Computed values

| compound | space group | system | method | distance from the In atom to its nearest neighbour, O (charge +1) [Å] | displacement of the In atom from the lattice site (charge +1) [Å] | distance from the In atom to its nearest neighbour, O (charge -1) [Å] | displacement of the In atom from the lattice site (charge -1) [Å] |
|---|---|---|---|---|---|---|---|
| HfZrO₄ | P2₁, No. 4 | point defect In_Hf, alloy with an ordered atomic arrangement | DD-RSH-CAM | 2.06 | 0.15 | 2.08 | 0.05 |